| Crystal | Space group | Method | Result | lab value |
|---|---|---|---|---|
| SSb2Te2 | Pnma | DFT-HSE06 | calculated direct band gap 0.89 eV; calculated electronic band gap Eg with SOC included 0.49 eV | - |
| CdPSbSr2 | Cmc21 | DFT-HSE06 | calculated direct band gap 0.99 eV | - |
| AgAlSe4Zn2 | I-4 | DFT-HSE06 | calculated direct band gap 2.09 eV; calculated electronic band gap Eg with SOC included 1.98 eV | - |
| tetragonal zircon BiO4V | I41/amd | DFT-HSE06 | calculated direct band gap 3.87 eV; mass density 6.28 g/cm³; energy relative to the most stable decomposition products -62 meV/atom | density 6.25 g/cm³ (dreyerite, X-ray) |
| B4Ga8O18 | Cm | DFT-HSE06 | calculated direct band gap 4.84 eV; calculated electronic band gap Eg with SOC included 4.82 eV | B4Ga8O18 (C2/m): band gap 4.46 eV (powder, sol-gel synthesis) |
| Ag2Br6Zr | R-3 | DFT-HSE06 | calculated direct band gap 3.03 eV | - |
| hexagonal La2O3 | - | DFT-HSE06 | calculated direct band gap 5.42 eV | La2O3 (C-form, Ia-3): optical gap 5.6 eV (film, onset of strong absorption, UV absorption edge) |
| AgHg2AlSe4 | I-42m | DFT-HSE06 | calculated direct band gap 0.95 eV; calculated electronic band gap Eg with SOC included 0.86 eV | - |
| O7Tl4V2 | P-3m1 | DFT-HSE06 | calculated direct band gap 3.29 eV | - |
| Dion–Jacobson Ba2CsO10Ta3 | - | DFT-HSE06 | calculated direct band gap 3.81 eV | - |
| Rb2Sb2Si | Ibam | r²SCANh | calculated direct band gap 1.50 eV; calculated electronic band gap Eg with SOC included 1.30 eV; mass density 3.74 g/cm³; energy relative to the most stable decomposition products 39 meV/atom | - |
| BaGeO9Si3 | P-6c2 | DFT-HSE06 | calculated direct band gap 6.29 eV | - |